Within r²SCAN, a free-standing 0.43 nm thick (0001) film of TaN (P-6m2) (3 atomic layers, both faces Ta-terminated) (remark: not checked against measurements; magnetic here, unlike the bulk, perhaps spuriously) is found to have a formation energy per atom relative to the bulk compound at 0 K (chemical potential of excess atoms taken from tantalum metal) of 1.022 eV/atom and an excess energy normalised by nominal surface area (T = 0 K, extra atoms referred to tantalum metal) of 3.29 J/m².